{"formula": "tetragonal Hg₂Zn₅Te₇", "sg": "I4̄m2", "case": "neutral tellurium-on-zinc antisite (site 2 of 3), calculated in a cell of 28 atoms", "xc": "DSH", "computed widest gap near the Fermi level [eV]": 1.017, "computed gap between filled and empty levels [eV]": 1.017}
{"formula": "SrInN", "sg": "P4/nmm", "xc": "DFT-PBEsol", "density of states within about 0.4 eV of the Fermi level [states/eV per atom]": 0.168}
{"formula": "(112̄0) rhombohedral CoOsF₆ surface", "sg": "R3̄", "case": "7.8 Å thin film", "xc": "HISS", "computed band gap [eV]": 3.2}
{"formula": "In5P2AsSb2", "sg": "Imm2", "case": "(100) surface, 6.5 Å film", "xc": "SG4", "computed band gap [eV]": 0.5}